Computed values

Nb₂SnO₆ [R3m] | r2SCAN, static, by perturbation theory | d_powder(ω = 0): 18.99 pm/V | max. static d_eff (all polarizations parallel): 24.79 pm/V
TiAlRbO₄ [Pna2₁] | r2SCAN, static, by perturbation theory | d_powder(ω = 0): 1.43 pm/V | directional maximum of static d_SHG for like polarizations: 2.18 pm/V
Ti₂Li₁₀Si₃O₁₅ [Cmc2₁] | r2SCAN, static, by perturbation theory | d_powder(ω = 0): 1.39 pm/V | directional maximum of static d_SHG for like polarizations: 3.39 pm/V
LiAlTe₂O₆ [P3m1] | PBEsol, static, by perturbation theory | d_powder(ω = 0): 6.11 pm/V | max. static d_eff (all polarizations parallel): 7.39 pm/V
GaBaH₅ [P2₁] | r2SCAN, static, by perturbation theory | d_powder(ω = 0): 6.70 pm/V | directional maximum of static d_SHG for like polarizations: 11.30 pm/V
TiAlKO₄ [Pna2₁] | r2SCAN, static, by perturbation theory | d_powder(ω = 0): 1.54 pm/V | directional maximum of static d_SHG for like polarizations: 2.39 pm/V
TaSnO₃F [Cc] | r2SCAN, static, by perturbation theory | d_powder(ω = 0): 3.30 pm/V | max. static d_eff (all polarizations parallel): 6.15 pm/V
MoBi₂O₆ [Aea2] | r2SCAN, static, by perturbation theory | d_powder(ω = 0): 7.81 pm/V | directional maximum of static d_SHG for like polarizations: 9.66 pm/V